Simulation summary

Ni5Al3 (Cmmm)
functional: GGA-PBEsol
formation energy per atom: -0.58 eV per atom

Au4Li3NaBr8 (R-3m), biaxial ε∥ = +1.2%, (0001) plane
functional: PET-MAD-S 1.6 (machine-learned potential)
E_strain: 0.553 meV atom⁻¹
average in-plane normal stress (+ tensile, − compressive): 0.259 GPa

ordered Hf0.25Ti0.75O2 (C2/m)
functional: r²SCAN
volume: 10.9 Å3/atom

inverse spinel Fe3O4, strained +4.5% in shear between [110] and [001]
functional: r²SCAN
calculated band gap: 0.00 eV